InAs in F4̄3m (constant hydrostatic P = 8 GPa, tension ∥ [100], other σ_ij relaxed, σ and ε referenced to the state under P alone) was studied in r²SCAN, where its transverse strain (perpendicular to the load and to [010], at 1% tensile strain) equals -0.4 %, its transverse strain (perpendicular to the load and to [010], at 2.5% tensile strain) equals -1.0 %, its transverse strain (perpendicular to the load and to [010], at 5% tensile strain) equals -2.0 %, its transverse strain (perpendicular to the load and to [010], at 7.5% tensile strain) equals -2.9 %, its transverse strain (perpendicular to the load and to [010], at 10% tensile strain) equals -3.8 % and its transverse strain (perpendicular to the load and to [010], at 12.5% tensile strain) equals -4.6 %.
ZrN in Fm3̄m (uniaxial tension along [111] superimposed on a constant hydrostatic tensile stress of 2 GPa, other stress components relaxed, stress and strain relative to the hydrostatic state) was studied in r²SCAN (remark: past the first instability in r2SCAN), where its transverse strain (along [1-10], at 35% tensile strain) equals -3.9 %, its transverse strain (along [1-10], at 37.5% tensile strain) equals -3.8 %, its transverse strain (along [1-10], at 40% tensile strain) equals -3.7 %, its transverse strain (along [1-10], at 42.5% tensile strain) equals -3.8 %, its transverse strain (along [1-10], at 45% tensile strain) equals -3.8 % and its transverse strain (along [1-10], at 47.5% tensile strain) equals -4.0 %.
Within r²SCAN, Al₃Sc in Pm3̄m (L1_2 structure, uniaxial compression along [111], all other stress components relaxed) (remark: past the first instability in r2SCAN) is found to have a transverse strain (along [1-10], at 14% compressive strain) of 4.2 %, a transverse strain (along [1-10], at 16% compressive strain) of 5.6 %, a transverse strain (along [1-10], at 18% compressive strain) of 7.4 %, a transverse strain (along [1-10], at 19% compressive strain) of 8.2 %, a transverse strain (along [1-10], at 20% compressive strain) of 9.3 % and a transverse strain (along [1-10], at 22% compressive strain) of 13.1 %.
ZnO in P6₃mc (hexagonal wurtzite, compressive loading parallel to [101̄0], cell otherwise free to deform) was studied in r²SCAN, where its transverse strain (along [-12-10], at 12% compressive strain) equals 7.1 %, its transverse strain (along [-12-10], at 14% compressive strain) equals 8.7 %, its transverse strain (along [-12-10], at 16% compressive strain) equals 10.6 % and its transverse strain (along [-12-10], at 18% compressive strain) equals 12.9 %.
Within r²SCAN, CdSe in P63mc (wurtzite structure, in tension along [2-1-10], other stresses relaxed) is found to have a transverse strain (along [0001], at 1% tensile strain) of -0.2 %, a transverse strain (along [0001], at 2.5% tensile strain) of -0.6 %, a transverse strain (along [0001], at 5% tensile strain) of -1.3 %, a transverse strain (along [0001], at 7.5% tensile strain) of -1.9 %, a transverse strain (along [0001], at 10% tensile strain) of -2.7 % and a transverse strain (along [0001], at 12.5% tensile strain) of -3.6 %.
V in Im3̄m (stretched along [100], otherwise unconstrained) was studied in r²SCAN (remark: past the first instability in r2SCAN), where its transverse strain (along [010], at 7.5% tensile strain) equals -2.4 %, its transverse strain (along [010], at 10% tensile strain) equals -3.1 %, its transverse strain (along [010], at 12.5% tensile strain) equals -3.8 %, its transverse strain (along [010], at 15% tensile strain) equals -4.5 %, its transverse strain (along [010], at 17.5% tensile strain) equals -5.2 % and its transverse strain (along [010], at 18.8% tensile strain) equals -5.6 %.
AlP in F4̄3m (stretched along [111], otherwise unconstrained) was studied in r²SCAN, where its transverse strain (along [1-10], at 1% tensile strain) equals -0.2 %, its transverse strain (along [1-10], at 2.5% tensile strain) equals -0.5 %, its transverse strain (along [1-10], at 5% tensile strain) equals -0.9 %, its transverse strain (along [1-10], at 7.5% tensile strain) equals -1.3 %, its transverse strain (along [1-10], at 10% tensile strain) equals -1.5 % and its transverse strain (along [1-10], at 12.5% tensile strain) equals -1.7 %.
Within r²SCAN, an ordered alloy with Os on 1 of 16 W sites in W in Im3̄m (uncharged W₁₅Os ordered cell, symmetry Pm-3m, pulled along [100] under uniaxial stress) is found to have a transverse strain (along [010], at 1% tensile strain) of -0.3 %, a transverse strain (along [010], at 2.5% tensile strain) of -0.7 %, a transverse strain (along [010], at 5% tensile strain) of -1.4 %, a transverse strain (along [010], at 7.5% tensile strain) of -2.1 %, a transverse strain (along [010], at 10% tensile strain) of -2.9 % and a transverse strain (along [010], at 12.5% tensile strain) of -3.7 %.
Within r2SCAN+rVV10, Sb₂Te₃ in R3̄m (tetradymite structure, stretched along [0001] under uniaxial stress) is found to have a transverse strain (along [2-1-10], at 12.5% tensile strain) of -1.0 % and a transverse strain (along [2-1-10], at 15% tensile strain) of -1.0 %.
Hf in P6₃/mmc (stretched along [101̄0], otherwise unconstrained) was studied in r²SCAN (remark: past the first instability in r2SCAN), where its transverse strain (perpendicular to the load and to [-12-10], at 7.5% tensile strain) equals -2.2 %, its transverse strain (perpendicular to the load and to [-12-10], at 10% tensile strain) equals -3.3 %, its transverse strain (perpendicular to the load and to [-12-10], at 12.5% tensile strain) equals -4.7 %, its transverse strain (perpendicular to the load and to [-12-10], at 15% tensile strain) equals -6.0 %, its transverse strain (perpendicular to the load and to [-12-10], at 17.5% tensile strain) equals -7.3 % and its transverse strain (perpendicular to the load and to [-12-10], at 20% tensile strain) equals -8.7 %.
SiC in P63mc (wurtzite structure, in tension along [2-1-10], other stresses relaxed) was studied in r²SCAN, where its transverse strain (along [0001], at 30% tensile strain) equals -2.4 %, its transverse strain (along [0001], at 32.5% tensile strain) equals -2.7 % and its transverse strain (along [0001], at 35% tensile strain) equals -3.0 %.
ZrB2 in P6/mmm (AlB2-type structure, in tension along [0001], other stresses relaxed) was studied in r²SCAN, where its transverse strain (along [2-1-10], at 30% tensile strain) equals -3.3 %, its transverse strain (along [2-1-10], at 32.5% tensile strain) equals -3.5 %, its transverse strain (along [2-1-10], at 35% tensile strain) equals -3.6 % and its transverse strain (along [2-1-10], at 37.5% tensile strain) equals -3.8 %.
Within r²SCAN, an ordered alloy with Zn on 1 of 16 Ru sites in Ru in P6₃/mmc (charge-neutral Ru₁₅Zn cell with P6̄m2 symmetry, under [0001] uniaxial tensile stress, remaining stresses zero) (remark: run without spin, though a magnetic state lies lower at the highest stress) is found to have a transverse strain (perpendicular to the load and to [2-1-10], at 1% tensile strain) of -0.3 %, a transverse strain (perpendicular to the load and to [2-1-10], at 2.5% tensile strain) of -0.6 %, a transverse strain (perpendicular to the load and to [2-1-10], at 5% tensile strain) of -1.1 %, a transverse strain (perpendicular to the load and to [2-1-10], at 7.5% tensile strain) of -1.5 %, a transverse strain (perpendicular to the load and to [2-1-10], at 10% tensile strain) of -2.0 % and a transverse strain (perpendicular to the load and to [2-1-10], at 12.5% tensile strain) of -2.4 %.
CdTe in F4̄3m (compressive loading in the [111] direction, uniaxial stress state) was studied in r²SCAN, where its transverse strain (perpendicular to the load and to [1-10], at 0.8% compressive strain) equals 0.2 %, its transverse strain (perpendicular to the load and to [1-10], at 2% compressive strain) equals 0.6 %, its transverse strain (perpendicular to the load and to [1-10], at 4% compressive strain) equals 1.2 %, its transverse strain (perpendicular to the load and to [1-10], at 6% compressive strain) equals 1.8 %, its transverse strain (perpendicular to the load and to [1-10], at 8% compressive strain) equals 2.4 % and its transverse strain (perpendicular to the load and to [1-10], at 10% compressive strain) equals 3.1 %.
Within r²SCAN, TaAl₃ in I4/mmm (D0₂₂ type, tensile loading along [001] superimposed on 8 GPa hydrostatic pressure held fixed, remaining stresses relaxed, stress and strain referred to the pressurized reference state) (remark: past the first instability in r2SCAN) is found to have a transverse strain (along [100], at 32.5% tensile strain) of -2.7 %.
Within r²SCAN, V₂AlC in P6₃/mmc (MAX phase, uniaxial tension along [21̄1̄0], all other stress components relaxed) (remark: run without spin, though a magnetic state lies lower at the highest stress) is found to have a transverse strain (perpendicular to the load and to [0001], at 15% tensile strain) of -2.1 % and a transverse strain (perpendicular to the load and to [0001], at 17.5% tensile strain) of -2.1 %.
Within r²SCAN, MoP in P6̄m2 (WC structure, under uniaxial tensile stress along [0001]) is found to have a transverse strain (perpendicular to the load and to [2-1-10], at 15% tensile strain) of -4.9 %.
Within r²SCAN, HfSi2 in Cmcm (C49 structure, axes c < a < b, in tension along [010], other stresses relaxed) is found to have a transverse strain (perpendicular to the load and to [100], at 15% tensile strain) of -2.8 %, a transverse strain (perpendicular to the load and to [100], at 17.5% tensile strain) of -3.4 %, a transverse strain (perpendicular to the load and to [100], at 20% tensile strain) of -4.2 %, a transverse strain (perpendicular to the load and to [100], at 22.5% tensile strain) of -4.8 %, a transverse strain (perpendicular to the load and to [100], at 25% tensile strain) of -5.4 % and a transverse strain (perpendicular to the load and to [100], at 27.5% tensile strain) of -5.7 %.
Within r²SCAN, Ni₂Al₃ in P3̄m1 (D5₁₃, tension along [21̄1̄0] with the transverse and shear stresses relaxed to zero) is found to have a transverse strain (along [01-10], at 1% tensile strain) of -0.3 %, a transverse strain (along [01-10], at 2.5% tensile strain) of -0.7 %, a transverse strain (along [01-10], at 5% tensile strain) of -1.2 %, a transverse strain (along [01-10], at 7.5% tensile strain) of -1.6 %, a transverse strain (along [01-10], at 10% tensile strain) of -2.0 % and a transverse strain (along [01-10], at 12.5% tensile strain) of -2.4 %.
ZrO₂ in P4₂/nmc (tetragonal phase, tensile loading in the [110] direction, all other stress components relaxed) was studied in r²SCAN (remark: past the first instability in r2SCAN), where its transverse strain (perpendicular to the load and to [001], at 20% tensile strain) equals -5.1 %, its transverse strain (perpendicular to the load and to [001], at 22.5% tensile strain) equals -5.7 %, its transverse strain (perpendicular to the load and to [001], at 25% tensile strain) equals -6.3 %, its transverse strain (perpendicular to the load and to [001], at 27.5% tensile strain) equals -6.9 %, its transverse strain (perpendicular to the load and to [001], at 30% tensile strain) equals -7.4 % and its transverse strain (perpendicular to the load and to [001], at 32.5% tensile strain) equals -8.0 %.
RuSi in Pm3̄m (stretched along [210], otherwise unconstrained) was studied in r²SCAN (remark: past the first instability in r2SCAN), where its transverse strain (perpendicular to the load and to [001], at 7.5% tensile strain) equals -2.8 %, its transverse strain (perpendicular to the load and to [001], at 10% tensile strain) equals -3.5 %, its transverse strain (perpendicular to the load and to [001], at 12.5% tensile strain) equals -4.2 %, its transverse strain (perpendicular to the load and to [001], at 15% tensile strain) equals -4.9 %, its transverse strain (perpendicular to the load and to [001], at 17.5% tensile strain) equals -5.5 % and its transverse strain (perpendicular to the load and to [001], at 20% tensile strain) equals -6.2 %.
Within r²SCAN, NiSi₂ in Fm3̄m (CaF2 prototype, tensile axis ∥ [111], all other σ_ij = 0) is found to have a transverse strain (perpendicular to the load and to [1-10], at 1% tensile strain) of -0.2 %, a transverse strain (perpendicular to the load and to [1-10], at 2.5% tensile strain) of -0.6 %, a transverse strain (perpendicular to the load and to [1-10], at 5% tensile strain) of -1.3 %, a transverse strain (perpendicular to the load and to [1-10], at 7.5% tensile strain) of -2.0 %, a transverse strain (perpendicular to the load and to [1-10], at 10% tensile strain) of -2.5 % and a transverse strain (perpendicular to the load and to [1-10], at 12.5% tensile strain) of -3.0 %.
BAs in F4̄3m (constant hydrostatic P = 4 GPa, tension ∥ [100], other σ_ij relaxed, σ and ε referenced to the state under P alone) was studied in r²SCAN, where its transverse strain (along [010], at 30% tensile strain) equals -1.8 %, its transverse strain (along [010], at 32.5% tensile strain) equals -2.1 %, its transverse strain (along [010], at 35% tensile strain) equals -2.4 % and its transverse strain (along [010], at 37.5% tensile strain) equals -3.1 %.
Within r²SCAN, an ordered alloy with Cr on 1 of 8 Ti sites in TiN in Fm3̄m (neutral Ti7CrN8 cell of symmetry Fm-3m, in tension along [100], other stresses relaxed) (remark: the structure may change to another form before the highest stress; the magnetic moment jumps along the path) is found to have a transverse strain (perpendicular to the load and to [010], at 22.5% tensile strain) of -3.0 % and a transverse strain (perpendicular to the load and to [010], at 25% tensile strain) of -3.2 %.